Computed values

A Ga atom (bonded to 4 O; 3.34 Å from the defect) at an O vacancy holding one H (charge +1; as H on metal; the missing O was bonded to 2 Ga and 1 Zn; nearest metals Ga at 1.7 Å, Zn at 1.8 Å, Ga at 2.8 Å, Zn at 3.4 Å and Ga at 3.7 Å) in reduced-density amorphous InGaZnO₄ (ρ = 5.24 g cm⁻³) was studied in DFT (r2SCAN) (remark: not checked against measurements; a learned potential made the glass; the structure isn't a minimum in HSE06; includes a lasting rearrangement of the glass; without the cell's charged background, about 0.2 eV higher per unit of positive charge; with the core hole its sign may differ), where its initial-state Ga 1s core-level binding energy shift relative to the Ga average in the defect-free film equals 0.31 eV and its initial-state Ga 1s core-level binding energy shift relative to the same atom in the defect-free structure equals 0.30 eV.
Within DFT (r2SCAN), a Ga atom (with a share of the trapped electrons; neighbours O at 1.89, 2.01 and 2.05 Å; nearest metal Zn at 2.41 Å; 2.92 Å from the defect) at interstitial H (charge -1; as a hydroxyl; nearest metals Ga at 2.4 Å, Zn at 2.4 Å, Ga at 2.7 Å, Ga at 2.8 Å and Ga at 2.8 Å) in amorphous Ga-Zn oxide (Ga:Zn = 1:1) (remark: not checked against measurements; a learned potential made the glass; metals trap two of the electrons, and in HSE06 such forms are almost never as stable as charge +1; includes a lasting rearrangement of the glass; without the cell's charged background, about 0.2 eV higher per unit of positive charge; with the core hole its sign may differ) is found to have an initial-state Ga 1s core-level binding energy shift relative to the Ga average in the defect-free film of -0.25 eV and an initial-state Ga 1s core-level binding energy shift relative to the same atom in the defect-free structure of -0.33 eV.
Within DFT (r2SCAN), a Ga atom (bonded to 4 O; 3.54 Å from the defect) at an O vacancy holding one H (charge +1; as H on metal; the missing O was bonded to 3 In; nearest metals In at 2.0 Å, In at 2.2 Å, In at 2.5 Å, Ga at 3.4 Å and In at 3.4 Å) in In-Ga-O in the amorphous phase (In:Ga at. ratio 1:1) (remark: not checked against measurements; a learned potential made the glass; without the cell's charged background, about 0.2 eV higher per unit of positive charge; with the core hole its sign may differ) is found to have an initial-state Ga 1s core-level binding energy shift relative to the Ga average in the defect-free film of 0.08 eV and an initial-state Ga 1s core-level binding energy shift relative to the same atom in the defect-free structure of 0.26 eV.
A Ga atom (bonded to 4 O; 3.36 Å from the defect) at an O vacancy holding one H (charge +1; as H on metal; the missing O was bonded to 1 In and 2 Ga; nearest metals Ga at 2.1 Å, Ga at 2.5 Å, In at 3.1 Å, Ga at 3.2 Å and Ga at 3.6 Å) in amorphous In-Ga oxide (In:Ga = 2:1) was studied in DFT (r2SCAN) (remark: not checked against measurements; a learned potential made the glass; without the cell's charged background, about 0.2 eV higher per unit of positive charge; with the core hole its sign may differ), where its initial-state Ga 1s core-level binding energy shift relative to the Ga average in the defect-free film equals 0.04 eV and its initial-state Ga 1s core-level binding energy shift relative to the same atom in the defect-free structure equals 0.14 eV.
Within DFT (r2SCAN), a Ga atom (neighbours O at 1.89, 1.95, 2.04 and 2.04 Å; H at 1.58 Å; nearest metal Ga at 2.89 Å; 1.58 Å from the defect) at interstitial H (charge -1; as H on metal; nearest metals Ga at 1.6 Å, In at 2.7 Å, Zn at 2.8 Å, In at 3.1 Å and Ga at 3.5 Å) in In-Ga-Zn oxide (amorphous, 2:2:1 metal atomic ratio) (remark: not checked against measurements; a learned potential made the glass; usually not the lowest form at this charge; includes a lasting rearrangement of the glass; without the cell's charged background, about 0.2 eV higher per unit of positive charge; with the core hole its sign may differ) is found to have an initial-state Ga 1s core-level binding energy shift relative to the Ga average in the defect-free film of 0.00 eV and an initial-state Ga 1s core-level binding energy shift relative to the same atom in the defect-free structure of 0.10 eV.
Within DFT (r2SCAN), a Ga atom (bonded to 4 O; 3.15 Å from the defect) at an O vacancy holding one H (charge -1; as H on metal; the missing O was bonded to 1 In and 2 Zn; nearest metals Zn at 1.8 Å, In at 2.1 Å, Zn at 2.8 Å, Zn at 2.8 Å and Zn at 3.0 Å) in amorphous In-Ga-Zn oxide (In:Ga:Zn = 1:3:6) (remark: not checked against measurements; a learned potential made the glass; it may ionize in a larger cell; metals trap two of the electrons, and in HSE06 such forms are almost never as stable as charge +1; without the cell's charged background, about 0.2 eV higher per unit of positive charge; with the core hole its sign may differ) is found to have an initial-state Ga 1s core-level binding energy shift relative to the Ga average in the defect-free film of -0.31 eV and an initial-state Ga 1s core-level binding energy shift relative to the same atom in the defect-free structure of -0.04 eV.
A Ga atom (bonded to 6 O; to 5 O without the defect; 2.59 Å from the defect) at an O vacancy holding two H (charge +2; as one H on metal and a hydroxyl; the missing O was bonded to 3 In; nearest metals In at 1.8 Å, In at 2.2 Å, In at 2.3 Å, In at 3.7 Å and In at 3.7 Å) in In-Ga-O in the amorphous phase (In:Ga at. ratio 3:1) was studied in DFT (r2SCAN) (remark: not checked against measurements; a learned potential made the glass; without the cell's charged background, about 0.2 eV higher per unit of positive charge; with the core hole its sign may differ), where its initial-state Ga 1s core-level binding energy shift relative to the Ga average in the defect-free film equals 0.17 eV and its initial-state Ga 1s core-level binding energy shift relative to the same atom in the defect-free structure equals 0.29 eV.
A Ga atom (bonded to 5 O; to 6 O without the defect; 2.45 Å from the defect) at an O vacancy holding two H (charge +2; as one H on metal and a hydroxyl; the missing O was bonded to 1 In, 1 Ga and 2 Zn; nearest metals In at 1.8 Å, Zn at 2.0 Å, Zn at 2.2 Å, Ga at 2.4 Å and Zn at 3.6 Å) in In-Ga-Zn oxide (amorphous, 2:1:1 metal atomic ratio) was studied in DFT (r2SCAN) (remark: not checked against measurements; a learned potential made the glass; without the cell's charged background, about 0.2 eV higher per unit of positive charge; with the core hole its sign may differ), where its initial-state Ga 1s core-level binding energy shift relative to the Ga average in the defect-free film equals 0.51 eV and its initial-state Ga 1s core-level binding energy shift relative to the same atom in the defect-free structure equals 0.45 eV.
A Ga atom (with a share of the trapped electrons; neighbours O at 1.91, 1.96 and 1.99 Å; nearest metal Ga at 2.54 Å; 1.62 Å from the defect) at an O vacancy (charge 0; the missing O was bonded to 1 In and 2 Ga; nearest metals Ga at 1.6 Å, Ga at 1.6 Å, In at 2.7 Å, Ga at 3.2 Å and Zn at 3.3 Å) in In-Ga-Zn oxide (amorphous, 2:1:2 metal atomic ratio) was studied in DFT (r2SCAN) (remark: not checked against measurements; a learned potential made the glass; with the core hole its sign may differ), where its initial-state Ga 1s core-level binding energy shift relative to the Ga average in the defect-free film equals 0.54 eV and its initial-state Ga 1s core-level binding energy shift relative to the same atom in the defect-free structure equals 0.20 eV.
A Ga atom (with a share of the trapped electrons; neighbours O at 1.90, 1.92 and 1.94 Å; nearest metal Ga at 2.42 Å; 1.83 Å from the defect) at an O vacancy (charge 0; the missing O was bonded to 4 Ga; nearest metals Ga at 1.8 Å, Ga at 2.1 Å, Ga at 2.3 Å, Ga at 2.3 Å and Ga at 3.2 Å) in In-Ga-O in the amorphous phase (In:Ga at. ratio 1:2) was studied in DFT (r2SCAN) (remark: not checked against measurements; a learned potential made the glass; with the core hole its sign may differ), where its initial-state Ga 1s core-level binding energy shift relative to the Ga average in the defect-free film equals 0.25 eV and its initial-state Ga 1s core-level binding energy shift relative to the same atom in the defect-free structure equals 0.19 eV.
A Ga atom (bonded to 5 O; 3.21 Å from the defect) at interstitial H (charge -1; as a hydroxyl; nearest metals Ga at 2.3 Å, Ga at 2.5 Å, Ga at 2.6 Å, Ga at 2.9 Å and Ga at 3.2 Å) in Ga₂O₃ in the amorphous state was studied in DFT (r2SCAN) (remark: not checked against measurements; a learned potential made the glass; metals trap two of the electrons, and in HSE06 such forms are almost never as stable as charge +1; includes a lasting rearrangement of the glass; without the cell's charged background, about 0.2 eV higher per unit of positive charge; with the core hole its sign may differ), where its initial-state Ga 1s core-level binding energy shift relative to the Ga average in the defect-free film equals 0.41 eV and its initial-state Ga 1s core-level binding energy shift relative to the same atom in the defect-free structure equals 0.10 eV.
A Ga atom (bonded to 5 O; 3.54 Å from the defect) at interstitial H (charge -1; as H on metal; nearest metals Zn at 1.6 Å, Zn at 1.7 Å, Zn at 2.4 Å, Zn at 2.8 Å and Ga at 3.5 Å) in amorphous Ga-Zn oxide (Ga:Zn = 2:1) was studied in DFT (r2SCAN) (remark: not checked against measurements; a learned potential made the glass; usually not the lowest form at this charge; includes a lasting rearrangement of the glass; without the cell's charged background, about 0.2 eV higher per unit of positive charge; with the core hole its sign may differ), where its initial-state Ga 1s core-level binding energy shift relative to the Ga average in the defect-free film equals -0.54 eV and its initial-state Ga 1s core-level binding energy shift relative to the same atom in the defect-free structure equals -0.11 eV.
Within DFT (r2SCAN), a Ga atom (bonded to 4 O; 2.69 Å from the defect) at interstitial H (charge -1; as a hydroxyl; nearest metals Zn at 2.4 Å, Ga at 2.5 Å, Zn at 2.6 Å, Ga at 2.7 Å and Zn at 2.7 Å) in In-Ga-Zn oxide (amorphous, 1:2:1 metal atomic ratio) (remark: not checked against measurements; a learned potential made the glass; it may ionize in a larger cell; metals trap two of the electrons, and in HSE06 such forms are almost never as stable as charge +1; without the cell's charged background, about 0.2 eV higher per unit of positive charge; with the core hole its sign may differ) is found to have an initial-state Ga 1s core-level binding energy shift relative to the Ga average in the defect-free film of -0.25 eV and an initial-state Ga 1s core-level binding energy shift relative to the same atom in the defect-free structure of 0.15 eV.
Within DFT (r2SCAN), a Ga atom (bonded to 5 O; 3.76 Å from the defect) at interstitial H (charge +1; as a hydroxyl; nearest metals Zn at 2.5 Å, Zn at 2.5 Å, Zn at 2.7 Å, Zn at 2.9 Å and Zn at 3.2 Å) in Ga-Zn-O in the amorphous phase (Ga:Zn at. ratio 1:2) (remark: not checked against measurements; a learned potential made the glass; includes a lasting rearrangement of the glass; without the cell's charged background, about 0.2 eV higher per unit of positive charge; with the core hole its sign may differ) is found to have an initial-state Ga 1s core-level binding energy shift relative to the Ga average in the defect-free film of 0.03 eV and an initial-state Ga 1s core-level binding energy shift relative to the same atom in the defect-free structure of -0.08 eV.
A Ga atom (bonded to 4 O; 3.53 Å from the defect) at interstitial H (charge +1; as a hydroxyl; nearest metals Ga at 2.4 Å, Zn at 2.6 Å, In at 2.6 Å, Ga at 3.1 Å and Ga at 3.5 Å) in In-Ga-Zn oxide (amorphous, 1:1:4 metal atomic ratio) was studied in DFT (r2SCAN) (remark: not checked against measurements; a learned potential made the glass; without the cell's charged background, about 0.2 eV higher per unit of positive charge; with the core hole its sign may differ), where its initial-state Ga 1s core-level binding energy shift relative to the Ga average in the defect-free film equals -0.08 eV and its initial-state Ga 1s core-level binding energy shift relative to the same atom in the defect-free structure equals 0.15 eV.
Within DFT (r2SCAN), a Ga atom (bonded to 6 O; 3.35 Å from the defect) at interstitial H (charge +1; as a hydroxyl; nearest metals In at 2.4 Å, Ga at 2.5 Å, In at 2.6 Å, Ga at 3.0 Å and Ga at 3.4 Å) in amorphous In-Ga oxide (In:Ga = 1:5) (remark: not checked against measurements; a learned potential made the glass; without the cell's charged background, about 0.2 eV higher per unit of positive charge; with the core hole its sign may differ) is found to have an initial-state Ga 1s core-level binding energy shift relative to the Ga average in the defect-free film of -0.51 eV and an initial-state Ga 1s core-level binding energy shift relative to the same atom in the defect-free structure of 0.04 eV.
Within DFT (r2SCAN), a Ga atom (neighbours O at 1.84, 1.85, 1.98 and 2.28 Å; H at 1.60 Å; nearest metal Ga at 3.03 Å; 1.6 Å from the defect) at an O vacancy holding one H (charge +1; as H on metal; the missing O was bonded to 3 Ga; nearest metals Ga at 1.8 Å, Ga at 2.0 Å, Ga at 2.2 Å, Ga at 3.1 Å and Zn at 3.1 Å) in In-Ga-Zn oxide (amorphous, 1:4:1 metal atomic ratio) (remark: not checked against measurements; a learned potential made the glass; without the cell's charged background, about 0.2 eV higher per unit of positive charge; with the core hole its sign may differ) is found to have an initial-state Ga 1s core-level binding energy shift relative to the Ga average in the defect-free film of 0.39 eV and an initial-state Ga 1s core-level binding energy shift relative to the same atom in the defect-free structure of 0.18 eV.
A Ga atom (bonded to 6 O; 3.51 Å from the defect) at interstitial H (charge -1; as H on metal; nearest metals In at 1.8 Å, In at 2.7 Å, In at 2.7 Å, In at 3.1 Å and In at 3.1 Å) in In-Ga-Zn oxide (amorphous, 10:1:1 metal atomic ratio) was studied in DFT (r2SCAN) (remark: not checked against measurements; a learned potential made the glass; usually not the lowest form at this charge; without the cell's charged background, about 0.2 eV higher per unit of positive charge; with the core hole its sign may differ), where its initial-state Ga 1s core-level binding energy shift relative to the Ga average in the defect-free film equals -0.22 eV and its initial-state Ga 1s core-level binding energy shift relative to the same atom in the defect-free structure equals -0.08 eV.
Within DFT (r2SCAN), a Ga atom (bonded to 4 O; to 5 O without the defect; 2.34 Å from the defect) at interstitial H (charge -1; as a hydroxyl; nearest metals Ga at 2.3 Å, Zn at 2.6 Å, Ga at 2.7 Å, Zn at 2.9 Å and Zn at 3.3 Å) in In-Ga-Zn oxide (amorphous, 1:3:2 metal atomic ratio) (remark: not checked against measurements; a learned potential made the glass; metals trap two of the electrons, and in HSE06 such forms are almost never as stable as charge +1; without the cell's charged background, about 0.2 eV higher per unit of positive charge; with the core hole its sign may differ) is found to have an initial-state Ga 1s core-level binding energy shift relative to the Ga average in the defect-free film of 0.18 eV and an initial-state Ga 1s core-level binding energy shift relative to the same atom in the defect-free structure of 0.09 eV.